Simulation summary

crystal & method & result \\
\hline
hole polaron in MgO strained by +0.6% and 0% & our DFT code (PBEsol+U) & polaron self-trapping energy 0.301 eV; hopping energy barrier ΔE_hop 0.392 eV \\
a hole in rutile SnO2 at strains of −1% and +1% & our DFT code (PBEsol with a tuned U) & polaron self-trapping energy 0.156 eV; hopping energy barrier ΔE_hop 0.390 eV; optical trap energy 1.52 eV \\
a hole in corundum In2O3 at strains of +1% and −3% & our DFT code (PBEsol+U) & polaron self-trapping energy 0.913 eV; hopping energy barrier ΔE_hop 0.425 eV; optical trap energy 2.25 eV \\
hole in corundum Al2O3 & VASP (tuned hybrid, single points) & polaron self-trapping energy 0.780 eV; hopping energy barrier ΔE_hop 0.298 eV; optical trap energy 2.79 eV \\
positive charge carrier (hole) in SiO2 with the rutile structure & VASP (tuned hybrid, single points) & polaron self-trapping energy -0.123 eV; hopping energy barrier ΔE_hop 0.203 eV; optical trap energy 1.69 eV \\
excess hole in strained corundum-type Ga2O3 (ε = +1.3%, +1.3%) & VASP (tuned hybrid, single points) & polaron self-trapping energy 0.732 eV; hopping energy barrier ΔE_hop 0.290 eV; optical trap energy 2.45 eV \\